Sc2CaO4 (space group Pnma), +1.8% [100]/[010] shear strain
functional: MN12-SX
theoretical smallest direct gap: 5.473 eV